Calculations on polar o-Hf0.5Zr0.5O2 with 18.8% of the cations replaced by Tm and 4.69% of the O sites left vacant as compensation (stress-free, one quasi-random Hf13Zr13Tm6O61 cell) with r²SCAN+rVV10 (remark: the polar phase is strongly distorted) yield a mean polar displacement of the anions from their fluorite sites of 0.187 Å.
Calculations on polar o-ZrO2 with 6.25% of the cations replaced by La and 1.56% of the O sites left vacant as compensation ((111) film at 0% biaxial strain, one quasi-random Zr30La2O63 cell) with r²SCAN+rVV10 yield a mean polar displacement of the anions from their fluorite sites of 0.274 Å and a mean in-plane stress (positive if tensile) of 0.1 GPa.
Calculations on polar o-Hf0.5Zr0.5O2 with 3.12% of the cations replaced by Sr and 1.56% of the O sites left vacant as compensation ((001) film at -2% biaxial strain, one quasi-random Zr16Hf15SrO63 cell) with r²SCAN+rVV10 yield a mean polar displacement of the anions from their fluorite sites of 0.296 Å.
With r²SCAN+rVV10, we obtain for polar o-ZrO2 co-doped on the cation sublattice with Y (9.38%) and V (9.38%) (stress-free, one quasi-random Zr26Y3V3O64 cell) (remark: the polar phase is strongly distorted) a mean polar displacement of the anions from their fluorite sites of 0.192 Å.